At the SCAN+rVV10 level, XeC2O4F2 (C2/m) shows a mean electron effective mass of 2.38 electron masses.

At the DFT (r2SCAN) level, alpha-NbPd₃ (+2.4% biaxial strain parallel to (001), zero out-of-plane strain) shows a density of states within about 0.2 eV of the Fermi level of 0.490 states/eV per atom, a mean Fermi velocity of 4.463 10⁵ m/s, an energy relative to the unstrained cell of 24.45 meV/atom and a mean in-plane stress, positive in tension of 10.14 GPa.

According to SevenNet-l3i5 (machine-learned potential), LuVPO (Pmma) has a shear modulus (Hill average) of 35.44 GPa, a Young's modulus (Hill average) of 95.98 GPa, a highest zone-centre vibration of the computed cell of 646.9 cm⁻¹, a Poisson's ratio (Hill average) of 0.354, a longitudinal speed of sound in a polycrystal of 4.764 km/s and a transverse speed of sound in a polycrystal of 2.264 km/s.

According to evGW0@r2SCAN, trigonal HfSn₂SSe₅ (No. 156) has a calculated band gap of 1.4 eV.

According to HSE06+D3, triclinic C₆H₁₆Al₂Cl₄N₂ (No. 2) (-0.5% [010] uniaxial strain) has a volume of 11 Å³ per atom.

At the LAK level, trigonal Sn₃S₂Te₄ (No. 156) (remark: doubtful: it includes the strain energy of another functional's geometry) shows a formation energy of -0.1 eV per atom.

At the DFT (PBEsol) level, tetragonal Sr₂IrH₅ (No. 107) (remark: doubtful) shows a static dielectric constant of 14.

According to evGW0@r2SCAN, monoclinic BiAs₃Se₆ (No. 11) (biaxially strained by -1.5% in the (001) plane) has a calculated band gap of 1.0 eV.

At the AM05 level, Ta2TiWCo8 (P-4m2) (remark: doubtful: the result may owe much to the strain of another method's geometry) shows a density of states within about 0.4 eV of the Fermi level of 1.551 states/eV per atom, a spin polarisation near the Fermi level of -15.70 % and a largest spin moment on one atom of 0.588 μB.

At the DFT (r2SCAN) level, AlAsO4 (C2221) (-3% biaxial strain in the (001) plane) shows a mean electron effective mass of 0.52 electron masses.

At the MACE-MPA-0 (machine-learned potential) level, Au2Pd3NiIn2 (Amm2) shows a shear modulus (Hill average) of 34.70 GPa, a Young's modulus (Hill average) of 95.21 GPa, a Poisson's ratio (Hill average) of 0.372, a longitudinal speed of sound in a polycrystal of 3.707 km/s, a transverse speed of sound in a polycrystal of 1.674 km/s and an elastic Debye temperature of 219.5 K.

According to DFT (PBEsol), rhombohedral KTcBr₆ (No. 148) (remark: doubtful: a missing or small moment may come from starting with too little spin, or none) has a density of states within about 0.2 eV of the Fermi level of 1.219 states/eV per atom.

According to DFT (r2SCAN), monoclinic CsRbAg₆Te₄ (No. 12) (-0.8% [001] uniaxial strain) has a volume of 38 Å³ per atom.

At the DFT (r2SCAN) level, trigonal ReW₃S₇Te (No. 156) (remark: doubtful: it includes the strain energy of another functional's geometry) shows a formation energy of -0.6 eV per atom.

According to SG4, Ag2ZnSiS2Te2 (Cm) (remark: doubtful: it includes the strain energy of another functional's geometry) has an energy relative to the Fmm2 order of -18.70 meV/atom.

According to DFT (LDA), cubic Hf₂CrMn (No. 225) (-1% [111] uniaxial strain) has a volume of 15 Å³ per atom.

At the GW (G₀W₀@PBE) level, hexagonal TiC (titanium carbide) (No. 187) shows a calculated band gap of 0.0 eV.

According to MACE-MPA-0 (machine-learned potential), monoclinic SrHg₂InBi (No. 12) (+2% biaxial strain parallel to (010), zero out-of-plane strain) has an energy relative to the unstrained cell of 4.761 meV/atom and a mean in-plane stress, positive in tension of 1.192 GPa.

According to DFT (r2SCAN), monoclinic Pb₃Sn₃Se₄Te₂ (No. 12) (+6.75% shear deformation between [010] and [001]) has a mean distance to the nearest neighbour of 3.064 Å, a shortest distance from Pb to its first shell of neighbours of 3.017 Å and a longest distance from Pb to its first shell of neighbours of 3.180 Å.

At the Stillinger-Weber (force field) level, trigonal Cd₄SeTe₃ (No. 156) shows a shear modulus (Hill average) of 21.98 GPa, a Young's modulus (Hill average) of 56.73 GPa, an elastic constant C11 of 75.84 GPa, an elastic constant C12 of 31.54 GPa, an elastic constant C13 of 27.88 GPa and an elastic constant C33 of 79.71 GPa.

At the DD-r2SCANH level, monoclinic ScSbSe₃ (No. 11) (biaxially strained by +0.8% in the (001) plane) shows a calculated smallest direct gap of 1.619 eV.

At the PBEsol+DMFT level, monoclinic TiSnS₄ (No. 10) shows a largest lasting moment of a d shell in the paramagnet of 0.043 μB and a largest instantaneous moment of a d shell of 1.407 μB.

At the MACE-MPA-0 (machine-learned potential) level, Ta2CrGe3C6 (P3m1) shows a lowest optical phonon at the zone centre (negative if imaginary) of 42.88 cm⁻¹.

According to DFT (PBEsol), Y6Cu4AgAu (I4/mmm) has a density of states within about 0.4 eV of the Fermi level of 0.723 states/eV per atom, a shear modulus (Hill average) of 34.94 GPa, a Young's modulus (Hill average) of 91.61 GPa, an elastic constant C11 of 128.5 GPa, an elastic constant C12 of 50.48 GPa and an elastic constant C13 of 61.04 GPa.